Calculated properties

We ran HSE on In2ScAlO6 (space group C2/m) and found that its average In-site bond length (5 nearest neighbors) is 2.173 Å.